Calculated properties

r2SCAN+D3(BJ)-ATM run on TiSn3S6Se2 [P3m1, trigonal], Li_i^× defect, 36-atom supercell, elemental reference states (remark: doubtful) finished: formation energy = -2.13 eV
AM05 run on Y3Pd12Ag [P4/mmm], neutral Ag-on-Y antisite (site 2 of 2), 32-atom cell, from the pure elements (remark: doubtful: it includes the strain energy of another functional's geometry) finished: formation energy = 3.57 eV
r2SCAN+D3(BJ)-ATM run on CsSc3Cu2Te6 [C2/m, monoclinic], Cu_Sc^× defect (6-fold site), 36-atom supercell, elemental reference states finished: formation energy = 4.59 eV
HSE06 run on Zn3S2Se [Pm, monoclinic], V_S^× defect (site 1 of 4), 24-atom supercell, elemental reference states (remark: doubtful: it includes the strain energy of another functional's geometry) finished: formation energy = 3.97 eV
HSE06 run on Y3Ir2In4 [P-6], neutral Y vacancy, 27-atom cell, from the pure elements (remark: doubtful: it includes the strain energy of another functional's geometry) finished: formation energy = 3.87 eV
PBEsol run on SrBi2ZrO6 [R3], neutral Bi-on-Sr antisite, 40-atom cell, from the pure elements finished: formation energy = 5.32 eV
HSE06 run on Mg2Rh4SnGe [P4/mmm], neutral C interstitial, 32-atom cell, from the pure elements (remark: doubtful: it includes the strain energy of another functional's geometry) finished: formation energy = 3.66 eV
LAK run on CaMg2AsSb [P3m1, trigonal], Ca_Mg^× defect (4-fold site), 45-atom supercell, elemental reference states (remark: doubtful: it includes the strain energy of another functional's geometry) finished: formation energy = -0.06 eV
MACE-MPA-0 (machine-learned potential) run on IrRh4Al5 [P4/mmm, tetragonal], V_Al^× defect (site 3 of 3), 40-atom supercell, elemental reference states finished: formation energy = 2.76 eV
PBEsol run on LaRhCuZn [R3m, rhombohedral], V_Cu^× defect, 32-atom supercell, elemental reference states finished: formation energy = 0.53 eV
SevenNet-0 (machine-learned potential) run on Fe2Pt9Zn [P4/mmm], neutral Pt-on-Zn antisite, 48-atom cell, from the pure elements finished: formation energy = 1.76 eV
PET-OMat-S (machine-learned potential) run on CaNi2SiAs [I4mm, tetragonal], As_i^× defect, 25-atom supercell, elemental reference states finished: formation energy = 3.35 eV
BEEF-vdW run on Ta4Nb4CN3 [P3m1, trigonal], N_i^× defect, 48-atom supercell, elemental reference states (remark: doubtful: it includes the strain energy of another functional's geometry) finished: formation energy = -1.11 eV
HSE06 run on InGa5P6 [P-4m2, tetragonal], In_Ga^× defect (site 3 of 3), 24-atom supercell, elemental reference states (remark: doubtful: it includes the strain energy of another functional's geometry) finished: formation energy = 0.55 eV
PBEsol run on Y2IrRh [P4/mmm, tetragonal], V_Ir^× defect, 32-atom supercell, elemental reference states finished: formation energy = 1.23 eV
PBEsol run on HfPd2Ag [P4/mmm, tetragonal], V_Ag^× defect, 32-atom supercell, elemental reference states finished: formation energy = 1.19 eV